DFT results

[r2SCAN ΔSCF on r2SCAN+rVV10 geometries] bare Cu(111), surface Cu atom (bonded to H and 9 Cu, and to Al of the adsorbate; 0.1 Å above the adsorbate-free surface's top heavy atom) beside the adsorbed product of the step AlHMe2 → AlMe2* + H*, coverage 1.14 per nm² (remark: its lab check passed, but had no case like this; the product may have lower forms): BE(Cu 2p3/2) relative to the Fermi edge with single-line experimental calibration = 933.00 eV, ΔEB(Cu 2p3/2) relative to the substrate line = 0.20 eV, ΔBE_initial(Cu 2p3/2) vs. substrate peak = 0.25 eV, Cu 2p3/2 XPS shift due to final-state effects, measured from the substrate's own peak = -0.05 eV